With r2SCAN+rVV10, we obtain for Ca₁₂Bi₈Sc₁₁NbS₁₆ (P3̄m1, #164) a D_calc of 4.89 g/cm^3, a decomposition energy (negative if stable) of 85 meV per atom, an atomisation energy per atom of 4.88 eV/atom and a D(EF) of 0.28 per eV per atom.
With r2SCAN, we obtain for Th₂S₃F₂ (Ia3̄d, #230) a D_calc of 6.77 g/cm^3, a decomposition energy (negative if stable) of 119 meV per atom and an atomisation energy per atom of 6.16 eV/atom.
Calculations on Sr₆Pb₁₂(OH)₄S₁₅Br₂ (C2/m, #12) with vdW-DF3-opt2 yield a D_calc of 5.94 g/cm^3.
Calculations on Na2TlSb (Fm-3m) with r2SCAN+rVV10 yield a D_calc of 5.91 g/cm^3, a decomposition energy (negative if stable) of 8 meV per atom and an atomisation energy per atom of 2.26 eV/atom.
Calculations on ZnAl2GeAs4 (I-42m) with r2SCAN yield a D_calc of 4.49 g/cm^3, a decomposition energy (negative if stable) of 8 meV per atom and an atomisation energy per atom of 3.42 eV/atom.
With r2SCAN+rVV10, we obtain for C₄H₄O₄N₄ (Pna2₁, #33) a D_calc of 1.80 g/cm^3, a decomposition energy (negative if stable) of 618 meV per atom and an atomisation energy per atom of 4.52 eV/atom.
Calculations on Sr₂MgCdSb₂Te (R3m, #160) with r2SCAN+rVV10 yield a D_calc of 5.06 g/cm^3, a decomposition energy (negative if stable) of -3 meV per atom and an atomisation energy per atom of 3.31 eV/atom.
Calculations on Mo₉O₂₃F₈ (Pc, #7) with r2SCAN+U+rVV10 yield a D_calc of 4.35 g/cm^3 and a decomposition energy (negative if stable) of 6 meV per atom.
With r2SCAN, we obtain for Pb₃BiRu₄O₁₃ (Cm, #8) a D_calc of 8.80 g/cm^3, an atomisation energy per atom of 4.71 eV/atom and a D(EF) of 0.345 per eV per atom.
Calculations on RbAgZrTeSe2 (Cmcm) with r2SCAN+rVV10 yield a D_calc of 5.51 g/cm^3, a decomposition energy (negative if stable) of 54 meV per atom and an atomisation energy per atom of 4.09 eV/atom.
With r2SCAN, we obtain for Gd₄Hf₃O₁₂ (R3, #146) a D_calc of 8.93 g/cm^3, a decomposition energy (negative if stable) of 58 meV per atom and an atomisation energy per atom of 7.38 eV/atom.
With r2SCAN+rVV10, we obtain for CdBe2Se3 (Fdd2) a D_calc of 5.00 g/cm^3, a decomposition energy (negative if stable) of 46 meV per atom and an atomisation energy per atom of 3.69 eV/atom.
With r2SCAN, we obtain for WCoB3 (Cmcm) a D_calc of 10.98 g/cm^3, a decomposition energy (negative if stable) of 132 meV per atom, an atomisation energy per atom of 6.46 eV/atom and a D(EF) of 0.30 per eV per atom.
Calculations on Tc₅Ge₃ (I4/mcm, #140) with r2SCAN yield a D_calc of 10.37 g/cm^3, a decomposition energy (negative if stable) of 105 meV per atom, an atomisation energy per atom of 5.40 eV/atom and a D(EF) of 0.92 per eV per atom.
Calculations on RbGdZnSe3 (Cmcm) with r2SCAN+rVV10 yield a D_calc of 5.31 g/cm^3, a decomposition energy (negative if stable) of -3 meV per atom and an atomisation energy per atom of 4.10 eV/atom.
Calculations on NaSr₂YRu₄Si₄ (P4/mmm, #123) with r2SCAN yield a D_calc of 5.06 g/cm^3, a decomposition energy (negative if stable) of -1 meV per atom, an atomisation energy per atom of 5.12 eV/atom and a D(EF) of 0.39 per eV per atom.
With r2SCAN+rVV10, we obtain for Sr₂BiAlO₆ (P2₁/c, #14) a D_calc of 6.78 g/cm^3, a decomposition energy (negative if stable) of -1 meV per atom and an atomisation energy per atom of 5.29 eV/atom.
With r2SCAN+rVV10, we obtain for Ba₃Ag₄ (C2/m, #12) a D_calc of 6.13 g/cm^3, a decomposition energy (negative if stable) of 9 meV per atom, an atomisation energy per atom of 3.01 eV/atom and a D(EF) of 0.65 per eV per atom.
With r2SCAN, we obtain for Hf₂Al₂C₃Bi (R3̄m, #166) a D_calc of 8.99 g/cm^3, a decomposition energy (negative if stable) of 67 meV per atom, an atomisation energy per atom of 6.19 eV/atom and a D(EF) of 0.17 per eV per atom.
Calculations on Mg7Hg24MoNSe31 (R3m) with r2SCAN+rVV10 yield a D_calc of 7.03 g/cm^3, a decomposition energy (negative if stable) of 96 meV per atom, an atomisation energy per atom of 2.40 eV/atom and a D(EF) of 0.05 per eV per atom.
Calculations on Al2SiSe (P-4m2) with r2SCAN+rVV10 yield a D_calc of 2.87 g/cm^3, a decomposition energy (negative if stable) of 87 meV per atom and an atomisation energy per atom of 4.09 eV/atom.
Calculations on La₃SmInSbAs₃ (P4/nmm, #129) with r2SCAN yield a D_calc of 6.36 g/cm^3, a decomposition energy (negative if stable) of 31 meV per atom and a D(EF) of 0.17 per eV per atom.
With r2SCAN, we obtain for KHf6N8 (P2/m) a D_calc of 9.38 g/cm^3, a decomposition energy (negative if stable) of 53 meV per atom, an atomisation energy per atom of 6.88 eV/atom and a D(EF) of 0.17 per eV per atom.
With r2SCAN, we obtain for Si2As2H7 (P-1) a D_calc of 1.94 g/cm^3, a decomposition energy (negative if stable) of 77 meV per atom and an atomisation energy per atom of 2.82 eV/atom.